First-principles data

NiB (Cmcm), +4.5% shear strain between [010] and [100] | r2SCAN | avg. NN distance rNN 1.934 Å | minimum first-shell coordination distance d_min of Ni 2.085 Å | maximum first-shell bond length around nickel 2.189 Å
InAl2PAs2 (Immm), on the lattice of GaAl2PAs2 | r2SCAN | avg. NN distance rNN 2.550 Å | average distance from the In site to its 6 nearest neighbors 2.702 Å
Ni2Si2Zr (I4/mmm, no. 139), -2.25% biaxial strain in (110), no Poisson relaxation | r2SCAN | avg. NN distance rNN 2.341 Å | minimum first-shell coordination distance d_min of Ni 2.219 Å | maximum first-shell bond length around nickel 2.219 Å
LaO4Sr (Cm, no. 8), +2.25% biaxial strain in (100), no Poisson relaxation | r2SCAN | avg. NN distance rNN 2.023 Å | maximum first-shell bond length around oxygen 2.624 Å